Computed values

α-Al2O3 (R-3c), C on O's site next to N on O's site, in its lowest form at each charge
functional: HSE
remark: the spin is unsure; the supercell may bias an open shell's anisotropy; not checked against measurements
slope of the formation energy with tensile biaxial strain in the (001) plane (charge +1, Fermi level at the valence band top): -150 meV/%
slope of the formation energy with tensile strain under uniaxial stress along [100] (charge +1, Fermi level at the valence band top, minimum over orientations): -80 meV/%
slope of the formation energy with tensile strain under uniaxial stress along [100] (charge +1, Fermi level at the valence band top, maximum over orientations): -20 meV/%

alpha-quartz SiO2 (P3221), C on Si's site next to Ga on Si's site, in its lowest form at each charge
functional: r²SCAN
remark: the supercell may bias an open shell's anisotropy; not checked against measurements
slope of the formation energy with tensile biaxial strain in the (001) plane (charge 0): 5 meV/%
slope of the formation energy with tensile strain under uniaxial stress along [100] (charge 0, minimum over orientations): -35 meV/%
slope of the formation energy with tensile strain under uniaxial stress along [100] (charge 0, maximum over orientations): 71 meV/%

cassiterite (SnO2), gallium-niobium pair (Ga_Sn–Nb_Sn), in its lowest form at each charge
functional: HSE
remark: the supercell may bias an open shell's anisotropy; not checked against measurements
slope of the formation energy with tensile biaxial strain in the (001) plane (charge +1, Fermi level at the valence band top): 56 meV/%
slope of the formation energy with tensile strain under uniaxial stress along [100] (charge +1, Fermi level at the valence band top): 12 meV/%

MgO (Fm-3m), Rh on Mg's site, in its lowest form at each charge
functional: HSE
remark: the supercell may bias an open shell's anisotropy; not checked against measurements
slope of the formation energy with tensile biaxial strain in the (001) plane (charge -1, Fermi level at the valence band top): -128 meV/%
slope of the formation energy with tensile strain under uniaxial stress along [110] (charge -1, Fermi level at the valence band top): -61 meV/%

sinoite (Si2N2O), carbon-vacancy pair (C_N–V_N), in its lowest form at each charge
functional: HSE
remark: the supercell may bias an open shell's anisotropy; not checked against measurements
slope of the formation energy with tensile biaxial strain in the (001) plane (charge -1, Fermi level at the valence band top): 108 meV/%
slope of the formation energy with tensile strain under uniaxial stress along [100] (charge -1, Fermi level at the valence band top): -4 meV/%

monoclinic HfO2 (P21/c, no. 14), magnesium-tantalum pair (Mg_Hf–Ta_Hf), in its lowest form at each charge
functional: r²SCAN
remark: the supercell may bias an open shell's anisotropy; not checked against measurements
slope of the formation energy with tensile biaxial strain in the (001) plane (charge -2, Fermi level at the valence band top): -4 meV/%
slope of the formation energy with tensile strain under uniaxial stress along [100] (charge -2, Fermi level at the valence band top): -84 meV/%

C-type Sc2O3, nitrogen-nitrogen pair (N_O–N_O), in its lowest form at each charge
functional: r²SCAN
remark: the supercell may bias an open shell's anisotropy; not checked against measurements
slope of the formation energy with tensile biaxial strain in the (001) plane (charge +3, Fermi level at the valence band top, minimum over orientations): -199 meV/%
slope of the formation energy with tensile biaxial strain in the (001) plane (charge +3, Fermi level at the valence band top, maximum over orientations): -71 meV/%
slope of the formation energy with tensile strain under uniaxial stress along [110] (charge +3, Fermi level at the valence band top, minimum over orientations): -81 meV/%
slope of the formation energy with tensile strain under uniaxial stress along [110] (charge +3, Fermi level at the valence band top, maximum over orientations): 18 meV/%

bixbyite In2O3 (Ia-3, no. 206), nitrogen-silicon pair (N_O–Si_In), in its lowest form at each charge
functional: r²SCAN
remark: the supercell may bias an open shell's anisotropy; not checked against measurements
slope of the formation energy with tensile biaxial strain in the (001) plane (charge +3, Fermi level at the valence band top, minimum over orientations): -71 meV/%
slope of the formation energy with tensile biaxial strain in the (001) plane (charge +3, Fermi level at the valence band top, maximum over orientations): 108 meV/%
slope of the formation energy with tensile strain under uniaxial stress along [110] (charge +3, Fermi level at the valence band top, minimum over orientations): -67 meV/%
slope of the formation energy with tensile strain under uniaxial stress along [110] (charge +3, Fermi level at the valence band top, maximum over orientations): 66 meV/%

β-Ga2O3 (C2/m, no. 12), calcium-silicon pair (Ca_Ga–Si_Ga), in its lowest form at each charge
functional: HSE
remark: the supercell may bias an open shell's anisotropy; not checked against measurements
slope of the formation energy with tensile biaxial strain in the (001) plane (charge +1, Fermi level at the valence band top): -176 meV/%
slope of the formation energy with tensile strain under uniaxial stress along [100] (charge +1, Fermi level at the valence band top): -52 meV/%

beta-Si3N4, hafnium-hafnium pair (Hf_Si–Hf_Si), in its lowest form at each charge
functional: DD-r2SCAN
remark: the supercell may bias an open shell's anisotropy; not checked against measurements
slope of the formation energy with tensile biaxial strain in the (001) plane (charge -1, Fermi level at the valence band top): -485 meV/%
slope of the formation energy with tensile strain under uniaxial stress along [100] (charge -1, Fermi level at the valence band top, minimum over orientations): -182 meV/%
slope of the formation energy with tensile strain under uniaxial stress along [100] (charge -1, Fermi level at the valence band top, maximum over orientations): -59 meV/%

cubic Y2O3 (Ia-3, no. 206), hafnium-oxygen pair (Hf_Y–O_i), in its lowest form at each charge
functional: HSE
remark: the supercell may bias an open shell's anisotropy; unreliable, as a carrier is only weakly bound; not checked against measurements
slope of the formation energy with tensile biaxial strain in the (001) plane (charge -2, Fermi level at the valence band top, minimum over orientations): -40 meV/%
slope of the formation energy with tensile biaxial strain in the (001) plane (charge -2, Fermi level at the valence band top, maximum over orientations): -37 meV/%
slope of the formation energy with tensile strain under uniaxial stress along [110] (charge -2, Fermi level at the valence band top, minimum over orientations): -33 meV/%
slope of the formation energy with tensile strain under uniaxial stress along [110] (charge -2, Fermi level at the valence band top, maximum over orientations): 1 meV/%

A-type La2O3, hafnium-nitrogen pair (Hf_La–N_O), in its lowest form at each charge
functional: HSE
remark: the supercell may bias an open shell's anisotropy; not checked against measurements
slope of the formation energy with tensile biaxial strain in the (001) plane (charge +3, Fermi level at the valence band top): -17 meV/%
slope of the formation energy with tensile strain under uniaxial stress along [100] (charge +3, Fermi level at the valence band top, minimum over orientations): -20 meV/%
slope of the formation energy with tensile strain under uniaxial stress along [100] (charge +3, Fermi level at the valence band top, maximum over orientations): 9 meV/%

monoclinic ZrO2 (P21/c), Sc on Zr's site next to Ta on Zr's site, in its lowest form at each charge
functional: HSEsol
remark: the supercell may bias an open shell's anisotropy; not checked against measurements
slope of the formation energy with tensile biaxial strain in the (001) plane (charge +1, Fermi level at the valence band top): 91 meV/%
slope of the formation energy with tensile strain under uniaxial stress along [100] (charge +1, Fermi level at the valence band top): 49 meV/%

zircon-type HfSiO4, yttrium-hydrogen pair (Y_Hf–H_i), in its lowest form at each charge
functional: DD-r2SCAN
remark: the supercell may bias an open shell's anisotropy; not checked against measurements
slope of the formation energy with tensile biaxial strain in the (001) plane (charge +1, Fermi level at the valence band top): -238 meV/%
slope of the formation energy with tensile strain under uniaxial stress along [100] (charge +1, Fermi level at the valence band top, minimum over orientations): -119 meV/%
slope of the formation energy with tensile strain under uniaxial stress along [100] (charge +1, Fermi level at the valence band top, maximum over orientations): -107 meV/%